DFT results

Crystal & System & Method & Remark & Result \\
\hline
antiparallel bilayer of InSe in AbbA CbbC stacking & bottom-up stacking notation, uppercase anions & rev-vdW-DF2 with spin-orbit coupling & not checked against measurements & valence band maximum relative to the vacuum above (at 0.19 of the way from Γ to K) -5.790 eV; share of the valence band maximum on layer 1 from the bottom 50 %; share of the valence band maximum on layer 2 from the bottom 50 %; conduction band minimum relative to the vacuum above (at Γ) -4.888 eV; share of the conduction band minimum on layer 1 from the bottom 50 %; share of the conduction band minimum on layer 2 from the bottom 50 % \\
antiparallel-stacked SnS2 bilayer in the AbC AcB configuration & under 1 GPa of vertical compressive stress, atomic planes lettered upward, capitals mark anions & LDA & not checked against measurements & valence band maximum relative to the vacuum above -6.760 eV; conduction band minimum relative to the vacuum above -5.493 eV \\
parallel-stacked bilayer BN (Ab Bc registry) & strain: -2% biaxial, stacking order: bottom → top, anions: uppercase & LDA & not checked against measurements & valence band maximum relative to the vacuum above -5.910 eV; conduction band minimum relative to the vacuum above -1.471 eV \\
4L WSe2 (AbA/BcB/CaC/AbA) & bottom-up stacking notation, uppercase anions & HSE06 on r2SCAN+rVV10 geometries & not checked against measurements & valence band maximum relative to the vacuum above (at Γ) -5.323 eV; share of the valence band maximum on layer 1 from the bottom 5 %; share of the valence band maximum on layer 2 from the bottom 30 %; share of the valence band maximum on layer 3 from the bottom 48 %; share of the valence band maximum on layer 4 from the bottom 18 %; conduction band minimum relative to the vacuum above (at 0.53 of the way from Γ to K) -3.643 eV \\
a 7-layer stack of MoSe2 in AbA BcB CaC AbA BcB CaC AbA stacking & sites lettered from the bottom, anions in capitals & LDA & not checked against measurements & valence band maximum relative to the vacuum above -5.271 eV; conduction band minimum relative to the vacuum above -4.659 eV \\
SnS-type monolayer SnS & after relaxation of an initially polar structure & r²SCAN & not checked against measurements & valence band maximum relative to the vacuum above -5.013 eV; conduction band minimum relative to the vacuum above -3.099 eV \\
5-layer stack of WS2 in AbA CaC AcA CaC AcA stacking & bottom-up stacking notation, uppercase anions & r2SCAN+rVV10 & not checked against measurements & valence band maximum relative to the vacuum above (at Γ) -5.328 eV; share of the valence band maximum on layer 1 from the bottom 9 %; share of the valence band maximum on layer 2 from the bottom 29 %; share of the valence band maximum on layer 3 from the bottom 35 %; share of the valence band maximum on layer 4 from the bottom 22 %; share of the valence band maximum on layer 5 from the bottom 5 % \\
vertical stack of 4 MoS2 monolayers arranged as AbA CaC AbA BaB & bottom-up stacking notation, uppercase anions & HSE06 on r2SCAN+rVV10 geometries & not checked against measurements & valence band maximum relative to the vacuum above (at Γ) -5.801 eV; share of the valence band maximum on layer 1 from the bottom 10 %; share of the valence band maximum on layer 2 from the bottom 37 %; share of the valence band maximum on layer 3 from the bottom 42 %; share of the valence band maximum on layer 4 from the bottom 11 %; conduction band minimum relative to the vacuum above (at K) -4.269 eV \\
an α-In2Se3-type monolayer of Ga2S3 & at -4% biaxial strain, relaxed from a polar start, fourfold metal below and sixfold above & GGA-PBEsol & not checked against measurements & valence band maximum relative to the vacuum above -6.438 eV; conduction band minimum relative to the vacuum above -4.897 eV \\
parallel bilayer of H-WTe2 on H-MoTe2 in AbA CaC stacking & stacking sequence read from the bottom up, capital letters denote anions, lattice-matched by strain & LDA & not checked against measurements & valence band maximum relative to the vacuum above -4.965 eV; conduction band minimum relative to the vacuum above -3.910 eV \\
single-layer H-MoTe2 capped with an antiparallel HfS2 monolayer in the AbA BaC arrangement & stacking sequence read from the bottom up, capital letters denote anions, lattice-matched by strain & LDA & not checked against measurements; rough, as the gap is nearly or fully closed & valence band maximum relative to the vacuum above -5.542 eV; conduction band minimum relative to the vacuum above -5.537 eV \\
bilayer van der Waals heterostructure of HfSe2 on GaSe in the antiparallel AbbA BaC configuration & stacking sequence read from the bottom up, capital letters denote anions, lattice-matched by strain & rev-vdW-DF2 & not checked against measurements & valence band maximum relative to the vacuum above -5.732 eV; conduction band minimum relative to the vacuum above -5.162 eV \\
monolayer SnTe in the SnS structure & under -2% uniaxial strain along the zigzag direction, armchair lattice constant fixed, relaxed from a polar initial structure & PBEsol with spin-orbit coupling & not checked against measurements; it has no polar well & valence band maximum relative to the vacuum above (at 0.80 of the way from Γ to X) -3.746 eV; conduction band minimum relative to the vacuum above (at 0.80 of the way from Γ to Y) -3.542 eV \\
untwisted (0°) bilayer of PtSe2 atop HfSe2 with the stacking sequence AbC AbC & stacking sequence read from the bottom up, capital letters denote anions, lattice-matched by strain & r2SCAN+rVV10 & not checked against measurements & valence band maximum relative to the vacuum above (at 0.24 of the way from Γ to K) -5.860 eV; share of the valence band maximum on layer 1 from the bottom 24 %; share of the valence band maximum on layer 2 from the bottom 76 %; conduction band minimum relative to the vacuum above (at M) -5.080 eV; share of the conduction band minimum on layer 1 from the bottom 99 %; share of the conduction band minimum on layer 2 from the bottom 1 % \\
two-layer ZrSe2 slab with parallel orientation and AbC-AbC stacking order & bottom-up stacking notation, uppercase anions & optB86b-vdW & not checked against measurements & valence band maximum relative to the vacuum above -5.675 eV; conduction band minimum relative to the vacuum above -5.359 eV \\
α-In2Se3-structured Ga2Se3 single layer & under -1% biaxial strain, relaxed from a polar initial structure, fourfold-coordinated metal at the bottom and sixfold-coordinated metal on top & r2SCAN+rVV10 & not checked against measurements & valence band maximum relative to the vacuum above (at 0.28 of the way from Γ to M) -6.284 eV; conduction band minimum relative to the vacuum above (at M) -4.850 eV \\